DFT results

Compound, System, Method, Remark, Result
NH2-functionalized α-cristobalite SiO2(101) (4.9 groups nm⁻²), "Mo(CO)6 adsorbed, supercell area of 1.63 nm²", r2SCAN+rVV10, "the slab has a lower form; the surface is metastable, as it has a lower form", "adsorption-induced change in cell dipole moment, positive with the positive end outward -0.38 e Å; zero-point energy correction to the adsorption energy 0.01 eV; harmonic-limit adsorption entropy at 250 °C, 1 bar -167 J/(mol K)"
bare Cu(111), "dicarbonyl(cyclopentadienyl)cobalt adsorbed on a full inhibitor layer of acetic acid (bound by AcOH → C2H3O2* + ½ H2; 6.7 per nm²), 1.48 nm² cell", optB88-vdW//r2SCAN+rVV10, not checked against measurements, "adsorption energy for molecular (undissociated) adsorption, negative if favorable -0.57 eV"
pristine amorphous HfO2, "reaction [C6H7N]* + HfCl4 → [C6H7N]·HfCl4* at a full inhibitor layer of aniline (bound by aniline → C6H6N* + H*; 1.7 per nm²), supercell area of 1.19 nm²", rev-vdW-DF2//r2SCAN+rVV10, not checked against measurements; an unconfirmed saddle; one patch of a glass that a learned potential made, ΔETS (vs. separated reactants) -0.67 eV; activation energy Ea referenced to the adsorbed state 1.21 eV
bare TiN(100), "reaction Ru(EtCp)2 → C14H17Ru* + H* (by C-H scission, on the surface's metal atoms; Ru(EtCp)2 = bis(ethylcyclopentadienyl)ruthenium) at a full inhibitor layer of diethyl disulfide (bound by Et2S2 → 2 C2H5S*; 2.8 per nm²), less one molecule per cell,, 1.78 nm² cell, gas at 10 Pa", transition-state theory on rev-vdW-DF2//r2SCAN+rVV10, not checked against measurements; assumes that the H is carried off; other bonds change too; with estimated vibrations, "log10 of the net rate per site in s⁻¹ at 150 °C, ignoring competing reactions -17.4; log10 of the net rate per site in s⁻¹ at 250 °C, ignoring competing reactions -14.4; log10 of the net rate per site in s⁻¹ at 350 °C, ignoring competing reactions -12.2"
"model native oxide of W: a-WO3, 4.1 OH nm⁻²", "reaction MoCl5 → MoCl4* + Cl* at a full inhibitor layer of acetic acid (bound by AcOH + OH* → C2H3O2* + H2O; 3.4 per nm²), less one molecule per cell,, supercell area of 1.46 nm²", HSE06-D3(BJ)//r2SCAN+rVV10, not checked against measurements; one patch of a glass that a learned potential made, "reaction energy with the products still adsorbed, referenced to the separated reactants -1.35 eV"
clean (110) facet of W, "reaction [C2H5S]* + HfCp(NMe2)3 → NMe2* + [C2H5S]Hf(C5H5)(NMe2)2 (HfCp(NMe2)3 = (cyclopentadienyl)tris(dimethylamido)hafnium) at a full inhibitor layer of ethanethiol (bound by EtSH → C2H5S* + ½ H2; 6.1 per nm²), in-plane cell area 1.48 nm², pressure of the gas 10 Pa", transition-state theory on r2SCAN+rVV10, "not checked against measurements; from a constrained structure, not a true saddle; with estimated vibrations", "lg(k/s⁻¹) for the reaction starting from the adsorbed state, 250 °C -50.8"
bare Ru(0001), "reaction SiH(NMe2)3 → Si(NMe2)3* + H* (SiH(NMe2)3 = tris(dimethylamino)silane) at a full inhibitor layer of butanethiol (bound by BuSH → C4H9S* + ½ H2; 5.7 per nm²), 1.57 nm² cell, gas at 10 Pa", transition-state theory on optB88-vdW//r2SCAN+rVV10, "not checked against measurements; from a constrained structure, not a true saddle; the final products' energy is unknown; the inhibitors move aside, over an unknown barrier; with estimated vibrations", "log10 of the net rate per site in s⁻¹ at 150 °C, ignoring competing reactions -68.1; log10 of the net rate per site in s⁻¹ at 250 °C, ignoring competing reactions -55.9; log10 of the net rate per site in s⁻¹ at 350 °C, ignoring competing reactions -47.5"